According to RPBE ΔSCF on r2SCAN+rVV10 geometries, a surface W atom (bonded to 10 W, and to C of the adsorbate; level with the adsorbate-free surface's top heavy atom; one of 2 alike) beside the adsorbed product of the step Ru(dmbd)(CO)3 → Ru(dmbd)(CO)2* + CO* (dmbd = 2,3-dimethylbutadiene) on uncovered (110) face of tungsten (adsorbate coverage of 0.88 per nm²) (remark: its lab check passed, but had no case like this; the product may have lower forms) has a W 4f7/2 BE (vs. EF, one-point calibration to experiment) of 30.99 eV and a ΔEB(W 4f7/2) relative to the substrate line of -0.40 eV.

At the PBEsol ΔSCF on r2SCAN+rVV10 geometries level, a W atom (in Cl4W; bonded to 4 Cl, and to 3 Ru of the surface) of the adsorbed product of the step WCl5 → WCl4* + Cl* on uncovered (0001) face of ruthenium (adsorbate coverage of 0.99 per nm²) (remark: its lab check passed, but had no case like this; its calibration, in a metal, may not carry over; the product may have lower forms; less sure for a transition metal in a compound) shows a W 4f7/2 BE (vs. EF, one-point calibration to experiment) of 32.15 eV.

At the r2SCAN ΔSCF level, a W atom (bonded to 2 O at 2.02 to 2.20 Å and 7 W at 2.61 to 3.27 Å; in the electrode's outer plane) in a stack of W(110)/a-Al2O3/W(110) MIM structure with 6.2 added oxygen atoms per nm² (remark: atoms' shifts narrowly missed their lab check; one small model of the interface; the stack has a lower, rebuilt form) shows a W 4f7/2 BE (vs. EF, calibrated to one measured line) of 31.48 eV and an EB(W 4f) − mean EB(W 4f, electrode interior) of 0.37 eV.

At the LAK ΔSCF on r2SCAN geometries level, a W atom (bonded to 2 O at 2.06 to 2.43 Å and 8 W at 2.60 to 3.27 Å; in the electrode's outer plane) in a stack of monoclinic HfO2(010) sandwiched between W(110) electrodes with 5.6 additional O atoms/nm² (remark: atoms' shifts narrowly missed their lab check; one small model of the interface) shows a W 4f7/2 BE (vs. EF, calibrated to one measured line) of 31.09 eV and an EB(W 4f) − mean EB(W 4f, electrode interior) of -0.06 eV.

According to r2SCAN ΔSCF on r2SCAN+rVV10 geometries, a W atom (in F4HOW; bonded to 4 F and O, and to 2 O of the surface) of the adsorbed product of the step O-WF5* + H2O → O-WF4(OH)* + HF (earlier: WF6 binds at O-H and loses F as HF) on amorphous InGaZnO4 bearing 6.9 OH groups per square nanometer (adsorbate coverage of 0.86 per nm²) (remark: its lab check passed, but had no case like this; one small patch, and a learned potential made the glass; the surface is metastable, as it has a lower form; its calibration, in a metal, may not carry over; the product may have lower forms; less sure, as electrons probably drifted into a level that the hole pulls down; functionals disagree widely; less sure for a transition metal in a compound) has a W 4f7/2 core ionization energy (relative to the vacuum level of the surface with no adsorbate, calibrated using one experimental peak) of 41.80 eV.

At the HSE06 ΔSCF on r2SCAN+rVV10 geometries level, a W atom (bonded to 2 H and 10 C) of gaseous bis(cyclopentadienyl)dihydridotungsten (WCp2H2) (isolated molecule) (remark: its lab check passed, but lacked some of these elements; its calibration, in a metal, may not carry over; less sure for a transition metal in a compound) shows a W 4f7/2 XPS binding energy on the vacuum scale with single-line experimental calibration of 37.24 eV.

According to PBEsol ΔSCF on r2SCAN+rVV10 geometries, a W atom (in Cl3OW; bonded to O and 3 Cl, and to Si of the surface) of reacted WOCl4 (split into Cl3OW (on Ni and Si) and Cl (on Si)) on bare NiSi(010), in the setting Pnma, whose b is the shortest axis (coverage 0.89 per nm²) (remark: its lab check passed, but had no case like this; the thin slab distorts; the surface is metastable, as it has a lower form; its calibration, in a metal, may not carry over; other products may be lower; less sure for a transition metal in a compound) has a W 4f7/2 BE (vs. EF, one-point calibration to experiment) of 32.15 eV.

According to PBEsol ΔSCF on r2SCAN geometries, a W atom (bonded to 2 O at 2.04 to 2.25 Å and 7 W at 2.60 to 3.19 Å; in the electrode's outer plane) in a stack of W(110)/a-SiO2/W(110) MIM structure with 1.8 added oxygen atoms per nm² (remark: atoms' shifts narrowly missed their lab check; one small model of the interface; the stack has a lower, rebuilt form) has a W 4f7/2 BE (vs. EF, calibrated to one measured line) of 31.22 eV, an EB(W 4f) − mean EB(W 4f, electrode interior) of 0.06 eV, a W 4f BE shift due to initial-state effects, relative to the average BE inside the electrode of 0.23 eV and a final-state (screening) contribution to the W 4f binding-energy shift, referenced to the electrode-interior average of -0.17 eV.